| compound | space group | case | method | remark | result |
|---|---|---|---|---|---|
| gas-phase dissociative electron attachment e⁻ + Si(nPr)(OMe) → Si(nPr) + OCH3⁻ | - | - | ωB97M-V//ωB97X-D3(BJ) | not checked against measurements | 0 K thermochemical limit for the reaction 3.24 eV |
| Al3Sc | Pm-3m, no. 221 | Ti atom occupying an Al lattice site (TiAl) | r²SCAN + defect scattering theory | not checked against measurements; it's magnetic in only some functionals | residual resistivity per atomic percent in the dilute limit 14.4 μΩ cm per at.% |
| monoclinic (P21/c) HfO2 with In on 12.5% of the cation sites and compensating vacancies on 3.12% of the O sites | - | stress-free, one quasi-random Hf28In4O62 cell | r²SCAN+rVV10 | - | average QTAIM atomic charge of In 2.00 e; average QTAIM atomic charge of Hf 2.72 e; average QTAIM atomic charge of O -1.36 e |
| TS1 for Ge–Si bond cleavage in Ge(SiH3)(OH)2-SiH3 (SiGe cluster model) by aqueous NH2O⁻ | - | 3 further explicit waters, etchant at 1 mol/L, associative path; at this point: Ge-O forms and H transfer | ωB97M-V/SMD//B3LYP-D4 | - | Wiberg bond index (WBI) for the Ge-Si bond to the departing group 0.94; partial charge on the central Ge from IAO population analysis 0.85 e; net atomic charge of the leaving Si from IAO population analysis 0.40 e; Ge-O WBO (bond being formed) 0.05 |
| clean TiN(100) | - | reaction Si(nPr)(OMe)3 → Si(nPr)(OMe)2* + OMe* (Si(nPr)(OMe)3 = trimethoxy(propyl)silane), 1.16 nm² of surface per supercell | RPBE//r²SCAN+rVV10 | not checked against measurements | reaction energy from the separated reactants to the adsorbed products 0.45 eV |
| thermal Rh ALD on Rh(111) using a CpRh(CO)2/NH3/H2 pulse sequence | - | doses: 10 Pa for 2 s then 100 Pa for 10 s then 100 Pa for 10 s, with 5 s purges | a mean-field microkinetic model on rev-vdW-DF2 (worse than guessing on published processes) | this model missed its lab check; the model has no sink for the precursor's carbon, so any that stays limits growth; no sign that the precursor is stable; the precursor may go on decomposing, so the real window may end far lower; the film may be impure; the window has gaps | upper temperature limit of the ALD window (scanned from 50 to 400 °C) 400 °C |
| a-Si3N4 with 4.3 NH2/nm² and 4.3 NH/nm² | - | reaction [C2H3O2]* + MoO2Br2 → Br* + [C2H3O2]MoO2Br at a full inhibitor layer of acetic acid (bound by AcOH + NH2* → C2H3O2* + NH3; 4.3 per nm²), less one molecule per cell,, 1.16 nm² of surface per supercell | rev-vdW-DF2//r²SCAN+rVV10 | not checked against measurements; its edge-sharing tetrahedra may be unusually reactive; one patch of a glass that a learned potential made; the slab has a lower form | energy of the separated products relative to the separated reactants 0.38 eV |
| HF/H3O⁺ pathway for Si–N cleavage of the SiO_xN_y model cluster Si(NHSiH3)(OSiH3)(OH)-NHSiH3 in water | - | extra explicit H2O: 3, etchant: 1 mol/L, preassociated, mechanism: associative | PBE0-D3(BJ)/SMD//B3LYP-D4 | this method missed its lab check | ΔG_RC relative to isolated reactants (T = 25 °C) 11.9 kJ/mol; Gibbs energy of activation for TS1 measured from the separated reactants (Si-F formation and H transfer, 25 °C) 34.0 kJ/mol; Gibbs energy change from the separated reactants to the first intermediate (adduct) at 25 °C -5.0 kJ/mol; second-intermediate free energy referenced to the free reactants (adduct, 25 °C) -5.3 kJ/mol; G(TS2) − G(separated reactants) for H transfer at 25 °C -6.2 kJ/mol; Int3 adduct free energy vs. free reactants (25 °C) -24.8 kJ/mol |